First-principles data

| Crystal | Symmetry | System | Theory | Remark | Result |
|---|---|---|---|---|---|
| Ca<sub>2</sub>HfZrSbP<sub>3</sub> | No. 6 | under biaxial strain of -0.5% in the (001) plane | PET-MAD-S 1.6 (machine-learned potential) | - | strain energy per atom 0.496 meV per atom; mean biaxial stress (tension positive) -0.703 GPa |
| Mg<sub>2</sub>GeO<sub>4</sub> | No. 70 | - | PBEsol | - | formation energy per atom -2.34 eV atom⁻¹ |
| Al<sub>7</sub>PAs<sub>4</sub>Sb<sub>2</sub> | No. 160 | in the Ga<sub>7</sub>PAs<sub>4</sub>Sb<sub>2</sub> lattice | HSE06 | - | calculated band-gap energy 1.16 eV |
| In<sub>2</sub>Se<sub>2</sub>S | No. 8 | - | r2SCAN+rVV10 | - | directional harmonic mean hole mass ⟨1/m<sub>h</sub>*⟩⁻¹ 0.756 m_0 |
| Sr<sub>5</sub>BaO<sub>6</sub> | No. 12 | - | rigid-ion Morse (force field) | without LO-TO splitting | maximum zone-center phonon frequency (no LO-TO splitting) 458 cm^-1 |
| LaLuS2F2 | C2/m | - | r2SCAN | - | ⟨ε<sub>∞</sub>⟩ 5.310; long-wavelength index of refraction (isotropic average) 2.304 |
| AgSn<sub>2</sub> | No. 225 | - | PBEsol | without LO-TO splitting | maximum zone-center phonon frequency (no LO-TO splitting) 120 cm^-1 |
| CaMgC<sub>4</sub> | No. 65 | - | r2SCAN | - | m<sub>e</sub>* 0.48 m_0 |
| LuInB2O6 | R-3 | - | PBEsol | - | m<sub>e</sub>* 0.55 m_0 |
| GaAlAsSb | No. 156 | external pressure of 4 GPa | PET-OMAD-S (machine-learned potential) | - | atomic volume 24.1 Å^3/atom |
| Ge<sub>2</sub>Bi<sub>2</sub>S<sub>5</sub> | No. 164 | - | revTPSS | - | calculated band-gap energy 0.55 eV |
| MgP<sub>2</sub> | No. 33 | - | HSE06 | - | calculated band-gap energy 2.07 eV |